First-principles data

formula & space group & system & method & remark & result \\
\hline
hydroxylated (-111) surface of monoclinic HfO$_2$ with 2.3 terminal OH/nm² and 2.3 bridging OH/nm² & - & band of the bend of OH bonded to two Hf (the 2nd highest in wavenumber of 4 such; one mode per cell) at the reacting site after the step O-H* + Si(nPr)Cl3 → O-Si(nPr)Cl2* + HCl, 1.3 nm² cell & r2SCAN+rVV10 & not checked against measurements; the product may have lower forms & infrared intensity (per cell, field normal to the surface) 0.9 km/mol \\
α-quartz silica & P3$_2$21, no. 154 & Hg at the Si position, charge +1, spin 3/2, about C1 symmetry, nucleus: O with 1 Si at 1.67 Å, with the most spin, mean of 2 alike & r2SCAN on HSE06 geometries & a lower, rearranged state exists; the ground state is unsure; in a test radical the isotropic part was over 25% off the all-electron value & isotropic ¹⁷O hyperfine coupling a -32.2 MHz; axial ¹⁷O hyperfine coupling b (A∥ = a + 2b) -41.5 MHz \\